Relaxed structures from a DFT study of C on Si's site near the interface of SiO2 on the polar faces of 4H-SiC

They can include metastable forms and reference structures, such as a clean host or a free molecule. Learned potentials proposed many of the starting structures, and made any amorphous part.

A periodic cell (C92H8O63Si119, charge -1, net moment 1 μB), relaxed in r2SCAN:
282
Lattice="11.0972 0 0 -0.4268 11.089 0 -0.8096 0.6209 25.9901" pbc="T T T"
C 4.067 4.659 0.487
C 4.945 1.659 0.638
C 3.185 7.658 0.626
C 7.983 1.095 0.713
C 0.938 5.333 0.701
C 6.172 6.887 0.683
C 8.298 9.057 0.683
C 2.325 10.592 0.743
C 10.86 0.153 0.754
C 1.9 2.42 0.754
C 10.035 3.08 0.84
C 7.043 3.923 0.768
C 9.236 6.064 0.761
C 0.196 8.325 0.797
C 5.315 9.844 0.771
Si 2.754 5.88 1.138
Si 3.642 2.924 1.229
Si 6.605 2.208 1.339
Si 5.743 5.156 1.288
Si 7.884 7.334 1.301
Si 4.894 8.109 1.329
Si 1.908 8.851 1.337
Si 7.05 10.355 1.252
Si 1.468 0.697 1.374
Si 0.619 3.61 1.397
Si 8.753 4.341 1.377
Si -0.216 6.623 1.429
Si 9.998 9.538 1.366
Si 4.043 11.07 1.352
Si 9.648 1.392 1.5
C 2.754 5.857 3.102
C 6.604 2.17 3.224
C 3.629 2.917 3.159
C 5.736 5.13 3.186
C 7.896 7.329 3.197
C 4.889 8.091 3.207
C 1.917 8.824 3.224
C 10.011 9.545 3.25
C 7.047 10.329 3.175
C 4.045 11.056 3.231
C 1.48 0.686 3.254
C 9.609 1.406 3.333
C 0.633 3.631 3.267
C 8.745 4.38 3.252
C -0.21 6.593 3.278
Si 6.184 0.443 3.849
Si 5.319 3.402 3.83
Si 2.349 4.143 3.82
Si 7.446 5.612 3.842
Si 4.453 6.357 3.803
Si 1.507 7.086 3.841
Si 6.606 8.584 3.811
Si 3.193 1.194 3.851
Si 0.219 1.912 3.911
Si 8.306 2.648 3.883
Si 10.456 4.863 3.885
Si 9.592 7.822 3.871
Si 3.619 9.324 3.857
Si 0.63 10.044 3.873
Si 8.732 10.77 3.891
C 6.175 0.42 5.746
C 5.317 3.384 5.737
C 2.351 4.129 5.733
C 7.446 5.602 5.737
C 4.455 6.346 5.717
C 1.499 7.078 5.74
C 6.599 8.566 5.721
C 3.19 1.175 5.757
C 0.206 1.901 5.791
C 8.301 2.639 5.766
C 10.447 4.855 5.766
C 9.589 7.812 5.76
C 3.613 9.307 5.753
C 0.627 10.034 5.77
C 8.729 10.759 5.774
Si 1.487 0.673 6.4
Si 9.583 1.401 6.382
Si 6.591 2.142 6.373
Si 3.618 2.896 6.383
Si 0.646 3.634 6.378
Si 8.73 4.367 6.367
Si 5.734 5.115 6.353
Si 2.766 5.849 6.377
Si -0.211 6.584 6.366
Si 7.87 7.332 6.356
Si 4.891 8.07 6.36
Si 1.914 8.802 6.384
Si 10.015 9.536 6.393
Si 7.019 10.281 6.387
Si 4.043 11.029 6.385
C 5.73 5.118 8.242
C -0.209 6.59 8.247
C 7.867 7.338 8.238
C 1.483 0.676 8.294
C 9.58 1.399 8.259
C 6.585 2.133 8.261
C 3.618 2.892 8.288
C 0.648 3.634 8.26
C 8.734 4.364 8.25
C 2.764 5.848 8.281
C 4.891 8.07 8.263
C 1.912 8.803 8.28
C 10.015 9.542 8.282
C 7.018 10.284 8.285
C 4.039 11.027 8.288
Si 6.996 3.865 8.839
Si 9.166 6.12 8.83
Si 7.877 0.923 8.915
Si 4.886 1.657 8.941
Si 1.913 2.407 8.926
Si 10.042 3.114 8.853
Si 4.038 4.615 8.919
Si 1.056 5.353 8.91
Si 6.167 6.838 8.888
Si 3.194 7.572 8.916
Si 0.202 8.309 8.902
Si 8.3 9.052 8.903
Si 5.312 9.79 8.921
Si 2.335 10.529 8.917
Si -0.661 11.272 8.91
C 10.051 3.102 10.719
C 6.987 3.855 10.695
C 9.163 6.124 10.683
C 7.88 0.928 10.832
C 1.91 2.414 10.837
C 4.039 4.614 10.832
C 1.053 5.348 10.825
C 6.168 6.835 10.791
C 3.195 7.573 10.827
C 0.196 8.302 10.796
C 8.297 9.052 10.801
C 5.31 9.789 10.832
C 2.328 10.53 10.811
C -0.666 11.278 10.805
C 4.882 1.653 10.874
Si 8.733 4.36 11.116
Si 1.473 0.679 11.42
Si 5.772 5.095 11.399
Si -0.257 6.566 11.404
Si 7.883 7.304 11.396
Si 1.898 8.803 11.425
Si 10.014 9.547 11.403
Si 7.022 10.283 11.447
Si 9.59 1.43 11.46
Si 6.606 2.17 11.458
Si 3.603 2.902 11.508
Si 0.603 3.623 11.464
Si 2.766 5.847 11.46
Si 4.902 8.063 11.471
Si 4.021 11.002 11.487
C 8.736 4.336 12.843
C 1.474 0.671 13.283
C 5.812 5.077 13.284
C -0.288 6.531 13.307
C 7.897 7.269 13.296
C 1.875 8.792 13.305
C 10.012 9.556 13.277
C 7.018 10.277 13.342
C 9.582 1.45 13.446
C 6.617 2.174 13.396
C 0.562 3.621 13.422
C 2.779 5.854 13.372
C 4.915 8.051 13.421
C 4.014 10.977 13.417
C 3.579 2.913 13.481
Si 7.633 5.437 13.817
Si 8.353 2.874 13.902
Si 10.195 4.791 13.868
Si 4.55 6.294 13.935
Si 1.416 7.068 13.907
Si 9.594 7.812 13.855
Si 0.612 10.038 13.897
Si 8.726 10.774 13.945
Si 6.165 0.424 13.974
Si 3.156 1.139 13.988
Si 0.222 1.868 14.006
Si 5.344 3.408 13.972
Si 6.659 8.523 13.975
Si 3.551 9.211 14.047
Si 2.244 4.188 14.05
C 8.717 4.404 15.169
H 1.253 7.14 15.354
O 9.537 7.939 15.49
O 0.656 10.192 15.549
O 6.043 0.424 15.593
O 2.939 1.004 15.626
O 5.504 3.614 15.61
O 4.779 6.154 15.571
O 6.984 8.557 15.614
O 8.731 10.51 15.582
O 0.419 1.643 15.675
O 1.993 4.461 15.672
O 3.314 8.934 15.671
Si 8.485 8.996 16.144
Si 1.509 0.519 16.25
H 8.698 4.446 16.255
Si 5.177 4.903 16.534
H 10.373 1.73 17.067
Si 2.39 5.112 17.108
O 2.429 6.728 17.107
Si 3.057 8.227 17.123
Si 6.197 0.731 17.154
O 7.418 1.771 17.335
O 3.873 4.556 17.428
O 6.267 5.268 17.667
O 8.755 8.926 17.714
O 4.855 1.434 17.753
O 4.515 8.165 17.809
O 9.995 1.498 17.928
O 6.059 10.387 17.872
O 1.165 11.447 17.859
O 2.058 9.066 18.087
O 1.483 4.56 18.329
Si 8.593 2.113 18.391
O 8.71 3.732 18.552
Si 5.566 9.047 18.645
O 8.941 6.436 18.709
Si 8.376 7.944 18.937
O 6.763 8.032 19.03
Si 1.448 10.275 18.978
Si 4.537 2.199 19.152
O 2.976 2.591 19.297
Si 5.872 5.02 19.261
O 5.479 3.463 19.414
Si 8.692 5.038 19.512
Si 1.853 3.687 19.66
H 4.82 5.911 19.737
O 8.169 1.373 19.768
O 0.086 9.915 19.773
O 4.863 9.538 20.002
O 0.499 2.964 20.18
O 7.213 5.207 20.151
O 2.506 10.647 20.169
O 4.961 1.147 20.295
O 9.013 8.528 20.286
O 9.782 4.821 20.68
Si 4.053 10.749 20.68
O 2.381 4.653 20.881
Si 10.059 9.589 20.898
Si 8.659 1.097 21.278
Si -0.532 3.542 21.31
O 9.236 10.912 21.341
O 9.508 2.408 21.727
O 0.908 6.609 21.849
O 7.327 0.888 22.19
Si 1.601 5.185 22.213
O -0.403 8.865 22.208
O 4.489 10.664 22.236
O 0.415 4.098 22.515
Si 0.101 7.51 22.926
Si 5.604 11.516 23.069
O 2.514 5.472 23.516
O 9.917 6.616 23.466
O 5.236 1.584 23.828
O 1.142 7.859 24.116
O 4.159 3.722 24.218
O 2.647 1.6 24.348
O 9.803 2.171 24.337
O 8.966 4.711 24.267
O 5.066 6.034 24.278
O 3.944 8.239 24.266
O 6.719 8.256 24.295
O 2.314 10.115 24.291
O 8.685 10.494 24.314
O 6.136 10.642 24.302
O -0.014 11.332 24.315
Si 3.69 5.188 24.604
C 9.635 5.941 24.635
Si 4.094 2.226 24.752
Si 5.328 7.548 24.811
Si 2.438 8.58 24.776
Si 7.334 9.71 24.83
Si 10.051 0.646 24.882
Si 1.489 11.353 24.891
Si 8.866 3.274 25.098
O 7.498 2.248 25.311
O -0.212 5.659 25.259
O 8.751 6.791 25.302
H 1.002 3.058 25.649
H 6.267 4.528 25.663
H -0.637 8.896 25.693
H 4.463 10.47 25.669

A periodic cell (C92H8O63Si119, charge +2), relaxed in r2SCAN:
282
Lattice="11.0972 0 0 -0.4268 11.089 0 -0.8096 0.6209 25.9901" pbc="T T T"
C 4.078 4.652 0.509
C 4.937 1.65 0.628
C 3.2 7.682 0.646
C 10.841 0.159 0.731
C 7.935 1.055 0.723
C 1.928 2.329 0.714
C 9.228 6.044 0.735
C 6.158 6.881 0.677
C 8.281 9.054 0.672
C 2.329 10.562 0.716
C 9.963 3.028 0.789
C 7.038 3.905 0.759
C 1.144 5.665 0.764
C 0.189 8.381 0.779
C 5.305 9.844 0.759
Si 3.646 2.907 1.233
Si 0.572 3.393 1.268
Si 5.759 5.148 1.298
Si 2.931 5.941 1.261
Si 7.855 7.348 1.298
Si 4.909 8.13 1.337
Si 7.026 10.34 1.259
Si 4.037 11.065 1.347
Si 1.472 0.634 1.365
Si 6.584 2.192 1.35
Si 8.733 4.32 1.376
Si -0.255 6.725 1.442
Si 1.913 8.86 1.356
Si 9.969 9.562 1.363
Si 9.598 1.345 1.499
C 3.631 2.922 3.143
C 0.642 3.683 3.128
C 1.477 0.692 3.233
C 6.599 2.178 3.224
C 8.745 4.393 3.228
C 5.744 5.139 3.187
C 2.794 5.889 3.158
C 7.898 7.337 3.184
C 4.898 8.103 3.209
C 1.915 8.841 3.226
C 10.004 9.561 3.238
C 7.043 10.341 3.17
C 4.04 11.061 3.221
C 9.603 1.416 3.315
C -0.216 6.624 3.271
Si 5.32 3.413 3.846
Si 2.366 4.155 3.799
Si 7.45 5.625 3.848
Si 6.61 8.6 3.826
Si 6.176 0.454 3.858
Si 3.196 1.201 3.852
Si 0.218 1.923 3.88
Si 8.3 2.661 3.884
Si 10.452 4.883 3.853
Si 4.491 6.379 3.852
Si 1.515 7.116 3.86
Si 9.58 7.851 3.887
Si 3.622 9.338 3.87
Si 0.623 10.057 3.884
Si 8.729 10.779 3.902
C 6.178 0.439 5.741
C 3.193 1.195 5.743
C 5.319 3.405 5.734
C 2.347 4.148 5.703
C 10.458 4.873 5.727
C 7.454 5.621 5.729
C 4.471 6.369 5.733
C 1.501 7.1 5.737
C 6.605 8.587 5.719
C 0.213 1.936 5.751
C 8.303 2.66 5.751
C 9.591 7.834 5.756
C 3.618 9.327 5.752
C 0.627 10.056 5.764
C 8.732 10.781 5.768
Si 1.49 0.697 6.396
Si 9.587 1.425 6.378
Si 6.592 2.16 6.379
Si 3.619 2.914 6.384
Si 0.649 3.657 6.372
Si 8.739 4.386 6.365
Si 5.743 5.132 6.369
Si 2.772 5.866 6.382
Si -0.209 6.602 6.367
Si 7.873 7.35 6.367
Si 4.898 8.094 6.38
Si 1.916 8.826 6.395
Si 10.017 9.559 6.404
Si 7.023 10.301 6.398
Si 4.046 11.049 6.395
C 9.587 1.413 8.243
C 0.651 3.649 8.243
C 8.741 4.378 8.234
C 5.736 5.13 8.241
C -0.207 6.599 8.235
C 7.869 7.351 8.232
C 1.483 0.694 8.278
C 6.589 2.146 8.252
C 3.618 2.906 8.275
C 2.766 5.859 8.27
C 4.895 8.085 8.263
C 1.913 8.817 8.274
C 10.017 9.555 8.277
C 7.02 10.299 8.28
C 4.04 11.041 8.281
Si 7.001 3.876 8.842
Si 9.168 6.132 8.831
Si 7.882 0.937 8.918
Si 4.888 1.671 8.944
Si 1.915 2.421 8.927
Si 10.046 3.126 8.852
Si 4.04 4.626 8.924
Si 1.059 5.364 8.913
Si 6.171 6.85 8.898
Si 3.195 7.584 8.921
Si 0.203 8.319 8.905
Si 8.302 9.065 8.91
Si 5.314 9.804 8.931
Si 2.336 10.544 8.919
Si -0.658 11.287 8.912
C 10.055 3.108 10.709
C 6.99 3.861 10.688
C 9.165 6.131 10.675
C 7.883 0.935 10.824
C 1.91 2.421 10.83
C 4.041 4.62 10.826
C 1.055 5.354 10.818
C 6.169 6.843 10.788
C 3.196 7.58 10.822
C 0.196 8.307 10.789
C 8.298 9.058 10.797
C 5.311 9.798 10.83
C 2.328 10.538 10.803
C -0.665 11.288 10.799
C 4.883 1.663 10.868
Si 8.736 4.367 11.114
Si 1.474 0.687 11.423
Si 5.774 5.104 11.401
Si -0.254 6.572 11.405
Si 7.884 7.311 11.399
Si 1.899 8.81 11.428
Si 10.015 9.555 11.405
Si 9.59 1.438 11.464
Si 6.61 2.175 11.46
Si 3.603 2.909 11.513
Si 0.606 3.632 11.466
Si 2.767 5.854 11.465
Si 4.904 8.072 11.477
Si 7.024 10.291 11.452
Si 4.021 11.01 11.492
C 8.74 4.344 12.836
C 1.475 0.681 13.28
C 5.816 5.085 13.28
C -0.284 6.539 13.303
C 7.901 7.277 13.292
C 1.878 8.801 13.3
C 10.015 9.564 13.271
C 7.021 10.285 13.338
C 9.584 1.457 13.441
C 6.62 2.18 13.391
C 0.565 3.629 13.418
C 2.784 5.862 13.369
C 4.918 8.059 13.419
C 4.014 10.985 13.412
C 3.582 2.92 13.476
Si 7.637 5.444 13.812
Si 8.356 2.884 13.896
Si 10.197 4.799 13.865
Si 4.554 6.301 13.941
Si 1.42 7.077 13.907
Si 9.597 7.819 13.857
Si 0.615 10.046 13.897
Si 8.729 10.781 13.947
Si 6.166 0.43 13.973
Si 3.157 1.146 13.994
Si 0.224 1.875 14.012
Si 5.348 3.415 13.976
Si 6.663 8.531 13.979
Si 2.248 4.196 14.052
Si 3.553 9.218 14.05
C 8.72 4.413 15.161
H 1.254 7.15 15.353
O 9.543 7.947 15.488
O 0.657 10.195 15.544
O 6.041 0.424 15.588
O 2.937 1.008 15.63
O 5.513 3.62 15.608
O 4.79 6.158 15.572
O 6.991 8.563 15.612
O 8.736 10.518 15.581
O 0.419 1.647 15.676
O 1.993 4.463 15.669
O 3.314 8.936 15.668
Si 8.492 9.004 16.147
H 8.7 4.454 16.248
Si 1.507 0.519 16.255
Si 5.184 4.906 16.538
H 10.389 1.716 17.085
Si 2.396 5.113 17.105
O 2.43 6.726 17.099
Si 3.056 8.224 17.121
Si 6.203 0.722 17.15
O 7.425 1.764 17.321
O 3.878 4.554 17.427
O 6.275 5.266 17.673
O 8.766 8.925 17.718
O 4.867 1.423 17.764
O 4.509 8.165 17.813
O 10.003 1.478 17.941
O 6.071 10.378 17.865
O 1.145 11.435 17.867
O 2.047 9.054 18.086
O 1.493 4.559 18.334
Si 8.596 2.096 18.379
O 8.721 3.712 18.561
Si 5.573 9.04 18.637
O 8.953 6.421 18.703
Si 8.377 7.926 18.922
O 6.767 8.018 19.023
Si 1.446 10.261 18.977
Si 4.556 2.194 19.157
O 2.993 2.582 19.307
Si 5.879 5.018 19.265
O 5.491 3.46 19.428
Si 8.695 5.027 19.502
Si 1.867 3.674 19.646
H 4.828 5.908 19.75
O 8.161 1.349 19.758
O 0.109 9.879 19.826
O 4.887 9.536 20.008
O 0.515 2.949 20.177
O 7.223 5.205 20.159
O 2.51 10.64 20.161
O 4.971 1.145 20.313
O 9.011 8.492 20.292
O 9.78 4.81 20.691
Si 4.055 10.741 20.66
O 2.378 4.64 20.893
Si 10.038 9.567 20.893
Si 8.656 1.077 21.255
Si -0.532 3.516 21.281
O 9.228 10.887 21.359
O 9.511 2.384 21.719
O 0.877 6.58 21.879
O 7.338 0.872 22.2
Si 1.591 5.144 22.21
O 4.462 10.651 22.237
O -0.494 8.822 22.27
O 0.392 4.074 22.527
Si 0.076 7.485 22.917
Si 5.59 11.507 23.029
O 9.892 6.389 23.42
O 2.473 5.469 23.542
O 5.256 1.599 23.804
O 4.112 3.708 24.235
O 1.013 7.737 24.224
O 2.182 10.014 24.247
O 2.681 1.525 24.328
O 9.713 2.177 24.308
O 8.687 4.71 24.258
C 9.142 5.929 24.347
O 5.063 6.011 24.288
O 3.877 8.177 24.267
O 6.705 8.231 24.305
O 8.663 10.483 24.313
O 6.095 10.626 24.288
O -0.04 11.386 24.297
Si 3.67 5.182 24.597
Si 4.103 2.2 24.727
Si 5.292 7.536 24.798
Si 2.371 8.51 24.779
Si 7.297 9.716 24.812
Si 10.017 0.646 24.85
Si 1.468 11.314 24.855
Si 8.718 3.18 25.083
O 8.784 6.79 25.246
O 7.396 2.18 25.309
H 1.066 2.934 25.608
H 6.225 4.515 25.655
H -0.636 8.955 25.676
H 4.461 10.462 25.656
O 0.021 5.295 25.987

A periodic cell (C92H8O63Si119, charge +1, net moment 1 μB), relaxed in r2SCAN:
282
Lattice="11.0972 0 0 -0.4268 11.089 0 -0.8096 0.6209 25.9901" pbc="T T T"
C 4.089 4.648 0.504
C 4.944 1.648 0.637
C 3.175 7.636 0.643
C 10.856 0.156 0.741
C 7.973 1.082 0.727
C 1.911 2.405 0.743
C 1.047 5.373 0.687
C 9.209 6.054 0.74
C 6.16 6.883 0.681
C 8.289 9.056 0.675
C 2.321 10.573 0.733
C 10.039 3.087 0.812
C 7.044 3.908 0.767
C 0.19 8.318 0.785
C 5.307 9.835 0.766
Si 3.651 2.914 1.233
Si 2.827 5.863 1.222
Si 6.598 2.195 1.347
Si 5.756 5.149 1.293
Si 7.861 7.345 1.297
Si 4.888 8.107 1.331
Si 1.903 8.839 1.346
Si 7.038 10.347 1.254
Si 1.473 0.68 1.368
Si 0.632 3.57 1.383
Si 8.743 4.328 1.377
Si -0.218 6.611 1.408
Si 9.991 9.537 1.359
Si 4.038 11.06 1.351
Si 9.642 1.383 1.5
C 2.781 5.865 3.144
C 1.481 0.69 3.245
C 6.605 2.171 3.227
C 3.635 2.917 3.156
C 0.642 3.646 3.245
C 8.749 4.385 3.24
C 5.744 5.132 3.188
C 7.899 7.331 3.187
C 4.894 8.092 3.209
C 1.915 8.826 3.225
C 10.012 9.548 3.238
C 7.047 10.335 3.171
C 4.043 11.053 3.228
C 9.614 1.412 3.324
C -0.212 6.592 3.257
Si 5.323 3.406 3.844
Si 2.367 4.146 3.83
Si 7.451 5.617 3.846
Si 4.473 6.364 3.837
Si 1.511 7.093 3.847
Si 6.609 8.589 3.818
Si 6.18 0.447 3.855
Si 3.199 1.196 3.854
Si 0.224 1.913 3.913
Si 8.307 2.655 3.885
Si 10.456 4.871 3.884
Si 9.594 7.828 3.871
Si 3.62 9.326 3.864
Si 0.629 10.048 3.877
Si 8.737 10.771 3.893
C 6.18 0.432 5.745
C 5.323 3.397 5.739
C 2.355 4.14 5.732
C 7.454 5.614 5.733
C 4.469 6.36 5.73
C 1.501 7.088 5.738
C 6.606 8.579 5.718
C 3.195 1.188 5.753
C 0.213 1.918 5.782
C 8.307 2.651 5.76
C 10.454 4.866 5.757
C 9.595 7.824 5.752
C 3.619 9.318 5.754
C 0.631 10.047 5.766
C 8.734 10.772 5.769
Si 1.493 0.685 6.404
Si 9.588 1.413 6.384
Si 6.595 2.152 6.378
Si 3.624 2.906 6.391
Si 0.651 3.646 6.384
Si 8.738 4.378 6.372
Si 5.742 5.126 6.365
Si 2.774 5.86 6.385
Si -0.208 6.595 6.37
Si 7.877 7.343 6.36
Si 4.899 8.083 6.372
Si 1.917 8.814 6.39
Si 10.02 9.548 6.397
Si 7.026 10.292 6.393
Si 4.047 11.04 6.392
C 8.739 4.37 8.245
C 5.736 5.123 8.244
C -0.206 6.594 8.243
C 7.87 7.345 8.233
C 1.486 0.684 8.289
C 9.585 1.405 8.254
C 6.59 2.139 8.258
C 3.621 2.897 8.286
C 0.651 3.641 8.258
C 2.767 5.854 8.279
C 4.896 8.078 8.264
C 1.915 8.809 8.277
C 10.018 9.547 8.278
C 7.022 10.291 8.282
C 4.042 11.033 8.286
Si 7 3.869 8.844
Si 9.169 6.126 8.832
Si 7.882 0.929 8.92
Si 4.89 1.663 8.946
Si 1.917 2.413 8.931
Si 10.046 3.119 8.856
Si 4.041 4.62 8.925
Si 1.06 5.359 8.916
Si 6.172 6.843 8.895
Si 3.197 7.578 8.921
Si 0.204 8.313 8.905
Si 8.303 9.057 8.907
Si 5.316 9.796 8.928
Si 2.338 10.535 8.921
Si -0.657 11.278 8.913
C 10.054 3.102 10.716
C 6.989 3.855 10.694
C 9.165 6.126 10.679
C 7.883 0.929 10.829
C 1.911 2.415 10.837
C 4.042 4.615 10.831
C 1.055 5.349 10.824
C 6.17 6.837 10.791
C 3.197 7.575 10.826
C 0.197 8.303 10.794
C 8.299 9.052 10.8
C 5.313 9.792 10.832
C 2.33 10.531 10.808
C -0.664 11.282 10.803
C 4.884 1.657 10.874
Si 8.736 4.361 11.116
Si 1.475 0.681 11.424
Si 5.775 5.099 11.403
Si -0.254 6.567 11.407
Si 7.885 7.306 11.399
Si 1.9 8.805 11.429
Si 10.016 9.549 11.406
Si 9.59 1.432 11.464
Si 6.61 2.17 11.462
Si 3.604 2.904 11.514
Si 0.606 3.627 11.468
Si 2.768 5.85 11.466
Si 4.904 8.067 11.476
Si 7.024 10.286 11.452
Si 4.023 11.004 11.492
C 8.74 4.341 12.839
C 1.476 0.677 13.283
C 5.816 5.081 13.284
C -0.284 6.535 13.307
C 7.901 7.273 13.295
C 1.878 8.797 13.304
C 10.015 9.56 13.275
C 7.021 10.281 13.341
C 9.584 1.453 13.444
C 6.62 2.177 13.396
C 0.565 3.625 13.422
C 2.784 5.859 13.372
C 4.918 8.056 13.421
C 4.016 10.981 13.416
C 3.583 2.917 13.48
Si 7.637 5.44 13.815
Si 8.356 2.881 13.898
Si 10.197 4.795 13.867
Si 4.554 6.298 13.942
Si 1.42 7.073 13.909
Si 9.597 7.816 13.86
Si 0.615 10.042 13.899
Si 8.729 10.778 13.948
Si 6.166 0.427 13.976
Si 3.158 1.142 13.994
Si 0.225 1.872 14.013
Si 5.348 3.412 13.979
Si 6.662 8.527 13.979
Si 2.247 4.193 14.053
Si 3.553 9.215 14.051
C 8.72 4.409 15.165
H 1.255 7.147 15.355
O 9.54 7.944 15.491
O 0.657 10.195 15.548
O 6.042 0.424 15.592
O 2.939 1.006 15.63
O 5.512 3.619 15.612
O 4.788 6.158 15.574
O 6.988 8.561 15.614
O 8.734 10.516 15.582
O 0.42 1.647 15.677
O 1.991 4.465 15.671
O 3.315 8.935 15.671
Si 8.488 9.002 16.147
Si 1.508 0.52 16.256
H 8.7 4.451 16.251
Si 5.181 4.906 16.54
H 10.384 1.728 17.086
Si 2.392 5.114 17.107
O 2.43 6.728 17.103
Si 3.054 8.228 17.125
Si 6.2 0.731 17.155
O 7.423 1.77 17.324
O 3.874 4.555 17.428
O 6.27 5.27 17.675
O 8.759 8.93 17.717
O 4.863 1.436 17.76
O 4.507 8.172 17.817
O 9.998 1.491 17.942
O 6.063 10.387 17.873
O 1.153 11.444 17.866
O 2.046 9.061 18.086
O 1.485 4.56 18.331
Si 8.592 2.111 18.384
O 8.714 3.728 18.555
Si 5.567 9.048 18.645
O 8.947 6.433 18.708
Si 8.372 7.938 18.928
O 6.761 8.025 19.025
Si 1.446 10.27 18.979
Si 4.547 2.202 19.157
O 2.985 2.592 19.306
Si 5.875 5.024 19.268
O 5.484 3.467 19.428
Si 8.693 5.037 19.507
Si 1.859 3.685 19.653
H 4.824 5.916 19.748
O 8.156 1.373 19.764
O 0.096 9.898 19.802
O 4.879 9.542 20.014
O 0.507 2.957 20.18
O 7.22 5.211 20.159
O 2.507 10.643 20.166
O 4.965 1.15 20.306
O 9.002 8.518 20.288
O 9.78 4.818 20.687
Si 4.052 10.749 20.672
O 2.371 4.656 20.886
Si 10.038 9.588 20.889
Si 8.652 1.097 21.264
Si -0.531 3.531 21.295
O 9.228 10.911 21.345
O 9.505 2.404 21.727
O 0.866 6.591 21.867
O 7.332 0.885 22.198
Si 1.593 5.169 22.214
O -0.473 8.851 22.239
O 4.467 10.669 22.243
O 0.401 4.089 22.525
Si 0.066 7.505 22.909
Si 5.594 11.521 23.048
O 9.843 6.501 23.391
O 2.512 5.496 23.511
O 5.259 1.608 23.823
O 4.111 3.712 24.228
O 8.782 4.724 24.244
O 1.038 7.803 24.167
O 2.672 1.545 24.341
O 9.773 2.192 24.323
O 5.076 6.013 24.29
O 3.888 8.181 24.269
O 6.699 8.25 24.3
O 2.241 10.046 24.284
O 8.667 10.502 24.315
O 6.108 10.643 24.299
O -0.028 11.358 24.303
C 9.223 5.957 24.384
Si 3.678 5.188 24.599
Si 4.098 2.211 24.741
Si 5.3 7.539 24.804
Si 2.382 8.52 24.782
Si 7.308 9.723 24.819
Si 10.037 0.654 24.863
Si 1.477 11.323 24.875
Si 8.807 3.23 25.103
O 8.732 6.807 25.241
O 7.468 2.225 25.32
O 0.047 5.569 25.422
H 1.022 3.037 25.638
H 6.242 4.515 25.662
H -0.628 8.907 25.68
H 4.456 10.458 25.663
